Calculated properties

Compound  Symmetry  System  Method  Result
Ag2Cu2O3  I41/amd  at 300 K  r²SCAN  cutoff frequency for 50% of the phonon heat transport in 100 nm grains 107 cm^-1; cutoff frequency for 90% of the phonon heat transport in 100 nm grains 278 cm^-1
FeInF6  P-31c  -  r2SCAN+U  u_rms,∥c(Fe, 298 K) 0.079 Å; Fe RMS displacement ⊥ c at 298 K 0.089 Å; u_rms,∥c(In, 298 K) 0.077 Å; In RMS displacement ⊥ c at 298 K 0.090 Å; u_rms,∥c(F, 298 K) 0.119 Å; F RMS displacement ⊥ c at 298 K 0.117 Å
CuZnP2O7  P-1  -  r²SCAN  gravimetric heat capacity at constant volume (298 K) 0.595 J/(g K)
CsVBr3  P63/mmc  at 300 K  r2SCAN+U+rVV10  lattice thermal conductivity 1.0 W/mK; κ_lat without phonon-isotope scattering 1.0 W/mK; lattice thermal conductivity κ_L for 100 nm grains 0.94 W/mK; thermal diffusivity of the lattice 0.81 mm²/s; volumetric heat capacity at constant volume 1.29 MJ/(m³ K); heat-capacity-weighted mean anharmonic linewidth relative to frequency (%) 3.2